Computed values

amorphous Ga2O3, O atom (neighbours Ga at 1.89 Å (which has 4 O), Ga at 1.93 Å (4 O), Ga at 2.00 Å (5 O); 2.53 Å from the defect) at an O vacancy (charge +1; the missing O was bonded to 3 Ga; nearest metals Ga at 1.8 Å, Ga at 1.8 Å, Ga at 2.8 Å, Ga at 3.1 Å and Ga at 3.6 Å) by HSE06 on r2SCAN geometries (remark: not checked against measurements; a learned potential made the glass; this form is never the stable one in HSE06) => oxygen-17 isotropic hyperfine coupling (HFC) -104 MHz, ¹⁷O hyperfine tensor eigenvalue closest to zero -87.0 MHz, principal ¹⁷O HFCC (middle in magnitude) -88.0 MHz, largest-magnitude principal value of the ¹⁷O hyperfine tensor -136 MHz
amorphous ternary oxide containing gallium and zinc in a mole ratio of 1 to 1, O atom (neighbours Ga at 1.83 Å (which has 3 O), Ga at 1.85 Å (4 O), Zn at 1.91 Å (4 O); 2.95 Å from the defect) at an O vacancy (charge +1; the missing O was bonded to 1 Ga and 2 Zn; nearest metals Ga at 1.8 Å, Zn at 2.1 Å, Zn at 2.2 Å, Ga at 2.9 Å and Ga at 3.3 Å) by r2SCAN meta-GGA (remark: not checked against measurements; a learned potential made the glass; this form is never the stable one in HSE06) => oxygen-17 isotropic hyperfine coupling (HFC) -105 MHz, ¹⁷O hyperfine tensor eigenvalue closest to zero -95.0 MHz, principal ¹⁷O HFCC (middle in magnitude) -96.0 MHz, largest-magnitude principal value of the ¹⁷O hyperfine tensor -124 MHz
a-InGaZnO$_4$ (low density, 4.75 g/cc), O atom (neighbours Ga at 1.89 Å (which has 4 O), In at 2.10 Å (5 O), In at 2.11 Å (4 O); 3.02 Å from the defect) at an O vacancy (charge +1; the missing O was bonded to 1 In and 2 Ga; nearest metals In at 1.8 Å, Ga at 1.8 Å, Ga at 2.8 Å, Ga at 3.2 Å and Zn at 3.6 Å) by r2SCAN meta-GGA (remark: not checked against measurements; a learned potential made the glass; this form is never the stable one in HSE06) => oxygen-17 isotropic hyperfine coupling (HFC) -80.0 MHz, ¹⁷O hyperfine tensor eigenvalue closest to zero -69.0 MHz, principal ¹⁷O HFCC (middle in magnitude) -70.0 MHz, largest-magnitude principal value of the ¹⁷O hyperfine tensor -101 MHz
a-In–Ga–Zn–O with cation ratio In:Ga:Zn = 2:1:2, O atom (neighbours Ga at 1.89 Å (which has 4 O), Zn at 1.97 Å (3 O), In at 2.24 Å (6 O), In at 2.50 Å (6 O); 3.17 Å from the defect) at an O vacancy (charge +1; the missing O was bonded to 2 In, 1 Ga and 1 Zn; nearest metals Zn at 1.9 Å, In at 2.2 Å, Ga at 2.4 Å, In at 2.6 Å and Zn at 3.1 Å) by HSE06 on r2SCAN geometries (remark: not checked against measurements; a learned potential made the glass; it may ionize in a larger cell; this form is never the stable one in HSE06) => oxygen-17 isotropic hyperfine coupling (HFC) -66.8 MHz, ¹⁷O hyperfine tensor eigenvalue closest to zero -61.6 MHz, principal ¹⁷O HFCC (middle in magnitude) -61.9 MHz, largest-magnitude principal value of the ¹⁷O hyperfine tensor -77.0 MHz
a-In–Ga–Zn–O with cation ratio In:Ga:Zn = 1:3:2, O atom (neighbours Ga at 1.85 Å (which has 4 O), Ga at 1.96 Å (5 O), In at 2.17 Å (4 O); 3.23 Å from the defect) at an O vacancy (charge +1; the missing O was bonded to 2 In and 2 Zn; nearest metals In at 2.0 Å, Zn at 2.1 Å, Zn at 2.3 Å, In at 2.8 Å and Zn at 3.2 Å) by LAK on r2SCAN geometries (remark: not checked against measurements; a learned potential made the glass; this form is never the stable one in HSE06) => oxygen-17 isotropic hyperfine coupling (HFC) -67.3 MHz, ¹⁷O hyperfine tensor eigenvalue closest to zero -51.5 MHz, principal ¹⁷O HFCC (middle in magnitude) -52.3 MHz, largest-magnitude principal value of the ¹⁷O hyperfine tensor -98.1 MHz
a-In–Ga–Zn–O with cation ratio In:Ga:Zn = 1:4:1, O atom (neighbours Ga at 1.81 Å (which has 4 O), Ga at 1.84 Å (4 O), Ga at 2.27 Å (4 O); 2.72 Å from the defect) at an O vacancy holding one H (charge 0; as H on metal; the missing O was bonded to 2 Ga and 1 Zn; nearest metals Ga at 1.8 Å, Ga at 2.0 Å, Zn at 2.1 Å, Ga at 2.9 Å and Ga at 3.6 Å) by HSE06 on r2SCAN geometries (remark: not checked against measurements; a learned potential made the glass; it may ionize in a larger cell; this form is never the stable one in HSE06) => oxygen-17 isotropic hyperfine coupling (HFC) -141 MHz, ¹⁷O hyperfine tensor eigenvalue closest to zero -134 MHz, principal ¹⁷O HFCC (middle in magnitude) -134 MHz, largest-magnitude principal value of the ¹⁷O hyperfine tensor -154 MHz
amorphous ternary oxide containing indium and gallium in a mole ratio of 1 to 5, O atom (neighbours Ga at 1.89 Å (which has 3 O), Ga at 1.91 Å (4 O), Ga at 2.04 Å (5 O); 2.72 Å from the defect) at an O vacancy holding one H (charge 0; as H on metal; the missing O was bonded to 3 Ga; nearest metals Ga at 1.8 Å, Ga at 2.0 Å, Ga at 2.7 Å, Ga at 3.1 Å and Ga at 3.4 Å) by LAK on r2SCAN geometries (remark: not checked against measurements; a learned potential made the glass; this form is never the stable one in HSE06) => oxygen-17 isotropic hyperfine coupling (HFC) -94.0 MHz, ¹⁷O hyperfine tensor eigenvalue closest to zero -82.0 MHz, principal ¹⁷O HFCC (middle in magnitude) -82.0 MHz, largest-magnitude principal value of the ¹⁷O hyperfine tensor -117 MHz
amorphous ternary oxide containing gallium and zinc in a mole ratio of 5 to 1, O atom (neighbours Ga at 1.84 Å (which has 4 O), Ga at 1.87 Å (5 O), Ga at 1.96 Å (3 O); 2.93 Å from the defect) at an O vacancy holding one H (charge 0; as H on metal; the missing O was bonded to 3 Ga; nearest metals Ga at 1.8 Å, Ga at 2.0 Å, Ga at 2.1 Å, Ga at 3.2 Å and Ga at 3.4 Å) by HSE06 on r2SCAN geometries (remark: not checked against measurements; a learned potential made the glass; it may ionize in a larger cell; this form is never the stable one in HSE06) => oxygen-17 isotropic hyperfine coupling (HFC) -140 MHz, ¹⁷O hyperfine tensor eigenvalue closest to zero -132 MHz, principal ¹⁷O HFCC (middle in magnitude) -133 MHz, largest-magnitude principal value of the ¹⁷O hyperfine tensor -155 MHz
a-In–Ga–Zn–O with cation ratio In:Ga:Zn = 3:1:2, O atom (neighbours Zn at 2.00 Å (which has 4 O), Zn at 2.05 Å (4 O), In at 2.14 Å (5 O), In at 2.29 Å (4 O); 2.5 Å from the defect) at an O vacancy (charge +1; the missing O was bonded to 3 In and 1 Ga; nearest metals In at 2.0 Å, In at 2.2 Å, In at 2.3 Å, Ga at 2.9 Å and Zn at 3.2 Å) by r2SCAN meta-GGA (remark: not checked against measurements; a learned potential made the glass; this form is never the stable one in HSE06) => oxygen-17 isotropic hyperfine coupling (HFC) -81.0 MHz, ¹⁷O hyperfine tensor eigenvalue closest to zero -64.0 MHz, principal ¹⁷O HFCC (middle in magnitude) -64.0 MHz, largest-magnitude principal value of the ¹⁷O hyperfine tensor -115 MHz
amorphous Ga-Zn oxide (Ga:Zn = 1:2), O atom (neighbours Ga at 1.84 Å (which has 3 O), Zn at 1.92 Å (4 O), Zn at 2.16 Å (4 O); 3.21 Å from the defect) at an O vacancy (charge +1; the missing O was bonded to 1 Ga and 3 Zn; nearest metals Ga at 1.6 Å, Zn at 2.3 Å, Zn at 2.4 Å, Zn at 2.5 Å and Ga at 3.5 Å) by r2SCAN meta-GGA (remark: not checked against measurements; a learned potential made the glass; this form is never the stable one in HSE06) => oxygen-17 isotropic hyperfine coupling (HFC) -37.4 MHz, ¹⁷O hyperfine tensor eigenvalue closest to zero -24.8 MHz, principal ¹⁷O HFCC (middle in magnitude) -25.1 MHz, largest-magnitude principal value of the ¹⁷O hyperfine tensor -62.5 MHz
a-In–Ga–Zn–O with cation ratio In:Ga:Zn = 5:1:6, O atom (neighbours Ga at 1.89 Å (which has 3 O), Zn at 1.99 Å (4 O), Zn at 2.02 Å (4 O), Zn at 2.11 Å (4 O); 3.04 Å from the defect) at an O vacancy (charge +1; the missing O was bonded to 1 In, 1 Ga and 1 Zn; nearest metals Ga at 1.8 Å, Zn at 2.1 Å, In at 2.4 Å, Zn at 3.3 Å and Zn at 3.8 Å) by HSE06 on r2SCAN geometries (remark: not checked against measurements; a learned potential made the glass; it may ionize in a larger cell; this form is never the stable one in HSE06) => oxygen-17 isotropic hyperfine coupling (HFC) -72.1 MHz, ¹⁷O hyperfine tensor eigenvalue closest to zero -60.2 MHz, principal ¹⁷O HFCC (middle in magnitude) -60.7 MHz, largest-magnitude principal value of the ¹⁷O hyperfine tensor -95.3 MHz
a-In–Ga–Zn–O with cation ratio In:Ga:Zn = 2:1:1, O atom (neighbours In at 2.17 Å (which has 5 O), In at 2.22 Å (6 O), In at 2.27 Å (6 O), In at 2.28 Å (6 O); 4.55 Å from the defect) at an O vacancy holding one H (charge 0; as H on metal; the missing O was bonded to 1 In, 1 Ga and 1 Zn; nearest metals Zn at 2.0 Å, Ga at 2.2 Å, In at 2.2 Å, Ga at 3.0 Å and Zn at 3.5 Å) by LAK on r2SCAN geometries (remark: not checked against measurements; a learned potential made the glass; the structure isn't a minimum in HSE06; it may ionize in a larger cell; this form is never the stable one in HSE06) => oxygen-17 isotropic hyperfine coupling (HFC) -30.1 MHz, ¹⁷O hyperfine tensor eigenvalue closest to zero -23.8 MHz, principal ¹⁷O HFCC (middle in magnitude) -24.0 MHz, largest-magnitude principal value of the ¹⁷O hyperfine tensor -42.5 MHz
amorphous In-Ga oxide (In:Ga = 1:1), O atom (neighbours Ga at 2.00 Å (which has 4 O), Ga at 2.12 Å (5 O), In at 2.21 Å (5 O), In at 2.32 Å (6 O); 2.07 Å from the defect) at an O vacancy (charge +1; the missing O was bonded to 3 In and 1 Ga; nearest metals Ga at 2.1 Å, In at 2.1 Å, In at 2.3 Å, In at 2.5 Å and Ga at 3.3 Å) by LAK on r2SCAN geometries (remark: not checked against measurements; a learned potential made the glass; this form is never the stable one in HSE06) => oxygen-17 isotropic hyperfine coupling (HFC) -69.1 MHz, ¹⁷O hyperfine tensor eigenvalue closest to zero -60.4 MHz, principal ¹⁷O HFCC (middle in magnitude) -60.5 MHz, largest-magnitude principal value of the ¹⁷O hyperfine tensor -86.4 MHz
a-In–Ga–Zn–O with cation ratio In:Ga:Zn = 1:1:2, O atom (neighbours Zn at 1.82 Å (which has 3 O), Zn at 1.91 Å (4 O), In at 2.06 Å (5 O); 3.4 Å from the defect) at an O vacancy (charge +1; the missing O was bonded to 1 In and 3 Zn; nearest metals Zn at 1.9 Å, In at 1.9 Å, Zn at 2.3 Å, Zn at 2.5 Å and Zn at 3.5 Å) by HSE06 on r2SCAN geometries (remark: not checked against measurements; a learned potential made the glass; this form is never the stable one in HSE06) => oxygen-17 isotropic hyperfine coupling (HFC) -34.2 MHz, ¹⁷O hyperfine tensor eigenvalue closest to zero -19.3 MHz, principal ¹⁷O HFCC (middle in magnitude) -19.7 MHz, largest-magnitude principal value of the ¹⁷O hyperfine tensor -63.6 MHz
a-In–Ga–Zn–O with cation ratio In:Ga:Zn = 4:2:3, O atom (neighbours Ga at 1.80 Å (which has 3 O), Zn at 1.97 Å (4 O), In at 2.05 Å (5 O); 2.92 Å from the defect) at an O vacancy (charge +1; the missing O was bonded to 1 In, 1 Ga and 2 Zn; nearest metals Ga at 1.7 Å, Zn at 2.1 Å, Zn at 2.2 Å, In at 2.4 Å and Zn at 3.5 Å) by HSE06 on r2SCAN geometries (remark: not checked against measurements; a learned potential made the glass; this form is never the stable one in HSE06) => oxygen-17 isotropic hyperfine coupling (HFC) -44.5 MHz, ¹⁷O hyperfine tensor eigenvalue closest to zero -34.9 MHz, principal ¹⁷O HFCC (middle in magnitude) -35.1 MHz, largest-magnitude principal value of the ¹⁷O hyperfine tensor -63.4 MHz
a-In–Ga–Zn–O with cation ratio In:Ga:Zn = 1:3:6, O atom (neighbours Zn at 1.90 Å (which has 2 O), Zn at 2.08 Å (4 O), Zn at 2.12 Å (4 O), Zn at 2.18 Å (4 O), Zn at 2.23 Å (5 O); 3.05 Å from the defect) at an O vacancy (charge +1; the missing O was bonded to 1 Ga and 3 Zn; nearest metals Zn at 1.7 Å, Zn at 2.0 Å, Zn at 2.6 Å, Ga at 2.7 Å and Ga at 3.4 Å) by r2SCAN meta-GGA (remark: not checked against measurements; a learned potential made the glass; this form is never the stable one in HSE06) => oxygen-17 isotropic hyperfine coupling (HFC) -43.8 MHz, ¹⁷O hyperfine tensor eigenvalue closest to zero -32.5 MHz, principal ¹⁷O HFCC (middle in magnitude) -33.3 MHz, largest-magnitude principal value of the ¹⁷O hyperfine tensor -65.5 MHz